Computed values

When Si2N2O (space group Cmc21) (+1% uniaxial strain along [010]) is calculated with PET-OMat-S (machine-learned potential), the elastic strain energy is 0.809 meV per atom and the uniaxial stress σ (positive in tension) is 2.145 GPa. We ran r²SCAN on the titanium germanide TiGe3 (space group No. 139) and found that its min. optical phonon freq. at Γ (imag. as negative) is 25.52 cm-1.